DFT results

We ran HSE06 hybrid DFT on monoclinic Rb2CsBAs2 (space group C2/c, No. 15) and found that its calculated Eg^dir is 2.57 eV and its calculated band-gap energy (incl. SOC) is 2.10 eV.

We ran r2SCAN meta-GGA on monoclinic Mn2FePt8 intermetallic (space group C2/m, No. 12) and found that its calculated energy gap is 0.0 eV.